Computed values

Task: estimate the PBEsol result for the band of the rock of CH3 bonded to Si (the highest in wavenumber of 3 such; 3 modes per cell) at the reacting site after the step SiMe3Cl → SiMe3* + Cl* on bare Si(100), with buckled dimers (p(2×2)) (1.2 nm² cell) (remark: the product may have lower forms).
Answer: harmonic band position averaged over modes with intensities as weights 817 cm^-1

Q: What does PBEsol give for the band of the bend of CH bonded to two C (mixed with the C-C stretch of CH bonded to two C; the highest in wavenumber of 6 such; one mode per cell) at the reacting site after the step O-H* + SiPh(OMe)3 → O-SiPh(OMe)2* + MeOH on amorphous SiO2 with 4.1 OH per nm² (1.5 nm² cell) (remark: such values missed their lab check in r2SCAN+rVV10; one small patch, and a learned potential made the glass; the product may have lower forms)?
A: The ν̃_harm is 1464 cm^-1.

Q: What does rev-vdW-DF2 give for the band of the antisymmetric N-C stretch of CH3 bonded to N (mixed with the skeletal bend at Hf bonded to five N; rock of CH3 bonded to N; 2 modes per cell) at the reacting site after the step N-H* + Hf(NMe2)4 → N-Hf(NMe2)3* + HNMe2 on β-Si3N4(0001) with 6.0 NH2 and 6.0 NH per nm² (1.5 nm² cell) (remark: such values missed their lab check in r2SCAN+rVV10; the product may have lower forms)?
A: The harmonic band position averaged over modes with intensities as weights is 1144 cm^-1.

Task: estimate the HSE06 at r²SCAN's lattice result for a complex of the hydrogen interstitial and a boron substitutional on silicon in 4H-carborundum (space group P6_3mc, hexagonal) (4H polytype, charge 0, C3v symmetry, local vibrational mode: the 2nd highest of 3, in a phonon gap) (remark: its lab check passed, but had no case like this).
Answer: ω_harm (96-site cell, 1 k-point) 676 cm^-1

Q: What does r²SCAN+rVV10 give for the band of the bend of OH bonded to two Hf (the highest in wavenumber of 3 such; one mode per cell) at the reacting site before the step O-HfCl3* + H2O → O-HfCl2(OH)* + HCl (earlier: HfCl4 binds at O-H and loses Cl as HCl) on hydroxylated (-111)-oriented monoclinic HfO2 surface with 2.3 × 10¹⁴ terminal and 2.3 × 10¹⁴ bridging OH per cm² (1.3 nm² cell) (remark: such values missed their lab check in r2SCAN+rVV10)?
A: The ν̃_harm is 780 cm^-1.